Formula & Case & Functional & Remark & Result \\
\hline
OH/H-terminated Si(100)-(2×1), one OH and one H per dimer, with the OH groups all on one side of the row & etch step (*Si)2(*SiH)Si(OH) + H2O(g) → (*Si)(*SiH)Si(OH)2 + *SiH (H2O breaking the Si-Si back bond), 1.18 nm² slab cell & ωB97M-V//r2SCAN+rVV10 & r2SCAN+rVV10 missed its lab check on barriers & activation energy Ea, referenced to the adsorbed state 1.65 eV; saddle-point energy relative to the separated reactants 1.01 eV; Ea,rev 1.65 eV \\
β-Si3N4(0001) substrate with reactive-site densities of 6.0 NH2/nm² and 6.0 NH/nm² & reaction N-H* + SiH2(NHtBu)2 → N-SiH2(NHtBu)* + tBuNH2 (first ligand exchange), in-plane supercell area 1.50 nm² & HSE06-D3(BJ)//r2SCAN+rVV10 & r2SCAN+rVV10 missed its lab check on barriers & Ea (relative to the adsorbed state) 1.41 eV; ΔETS with reactants at infinite separation as reference 0.66 eV; Eb,rev referenced to the adsorbed products 1.75 eV; maximum uphill energy along the full pathway through desorption, from any state to any later one 1.41 eV \\
methylated amorphous SiO2 with 2.8 Si-CH3/nm² and 1.4 OH/nm² (model of SiOCH) & reaction O-H* + WF6 → O-WF5* + HF, in-plane cell area 1.45 nm² & r2SCAN+rVV10 & this method missed its lab check on barriers; one patch of a glass that a learned potential made; the slab may have a lower form & activation energy Ea referenced to the adsorbed state 0.83 eV; ΔE‡ relative to the separated reactants 0.31 eV \\
Si0.5Ge0.5(100)-(2×1), with one H on each dimer atom & etch step (*GeH)(*Si)2SiF + HF(g) → (*GeH)(*Si)SiF2 + *SiH (HF breaking the Si-Si back bond), at the Si that starts bonded to F at 1.62, Si at 2.35, Si at 2.36 and Ge at 2.46 Å, whose 2.36 Å bond breaks, 1.22 nm² cell & HSE06-D3(BJ)//r2SCAN+rVV10 & r2SCAN+rVV10 missed its lab check on barriers; one random arrangement of the alloy & forward barrier from the adsorbed state 1.71 eV; saddle-point energy relative to the separated-reactant asymptote 1.37 eV; activation energy of the reverse reaction 2.12 eV \\
otherwise H-terminated 4H-SiC(000-1) with bilayer steps & reaction PH3(g) → PH2* + H* (dissociative adsorption; PH2 goes to the Si atom and H to the C atom) at an atom of a step's edge and the lower terrace's nearest (bare Si and bare C), in-plane supercell area 2.62 nm² & RPBE//r2SCAN+rVV10 & r2SCAN+rVV10 missed its lab check on barriers & Ea (relative to the adsorbed state) 0.18 eV; ΔETS with reactants at infinite separation as reference -0.49 eV; reverse reaction barrier 2.45 eV \\
amorphous HfO2 with 6.7 OH per 100 Å² of surface & reaction O-H* + BCl3 → O-BCl2* + HCl, in-plane cell area 1.19 nm² & optB88-vdW//r2SCAN+rVV10 & r2SCAN+rVV10 missed its lab check on barriers; includes a surface proton's move; one patch of a glass that a learned potential made; the products lie above the transition state; the saddle covers only an earlier part of the step & activation energy Ea referenced to the adsorbed state 0.33 eV \\
bixbyite-structure In2O3(111) surface hydroxylated with 3.4 bridge-bonded OH per nm² & reaction O-H* + Sn(iPr)(NMe2)3 → O-Sn(iPr)(NMe2)2* + HNMe2 (first ligand exchange), in-plane supercell area 1.78 nm² & RPBE//r2SCAN+rVV10 & r2SCAN+rVV10 missed its lab check on barriers & Ea (relative to the adsorbed state) 0.02 eV; ΔETS with reactants at infinite separation as reference 0.74 eV; Eb,rev referenced to the adsorbed products 0.04 eV; maximum uphill energy along the full pathway through desorption, from any state to any later one 0.74 eV \\